[PET-OMat-S (machine-learned potential)] Ta2Nb3Ge [Cmmm]: transverse acoustic velocity v_T in polycrystalline form = 2.103 km/s, Debye temperature from elastic wave velocities = 270.3 K
[MACE-MPA-0 (machine-learned potential)] Zn4Pt8SiGe3 [#8]: transverse acoustic velocity v_T in polycrystalline form = 1.654 km/s, Debye temperature from elastic wave velocities = 216.9 K